First-principles data

Crystal & Symmetry & Case & Theory & Remark & Result \\
\hline
MoW2SiC4 & P3m1 & - & r2SCAN+rVV10 & - & mean atomic volume 12.1 Å^3/atom \\
Ba2TiNbO6 & Fm-3m & at 6 GPa & r2SCAN+D3(BJ)-ATM & - & calculated bandgap energy 0.00 eV \\
FeSrGe & P4/nmm & - & GGA-PBEsol & not the ground state & B0 33 GPa \\
Al6P3As2Sb & P-4m2 & - & PET-MAD-S 1.6 (machine-learned potential) & - & stiffness matrix element C44 53.18 GPa; Poisson's ratio νH in the Hill approximation 0.258; Vickers hardness predicted by an empirical model 6.058 GPa; polycrystalline P-wave velocity 6.184 km s⁻¹; speed of sound (shear waves, polycrystal) 3.534 km s⁻¹; θD^el 413.1 K \\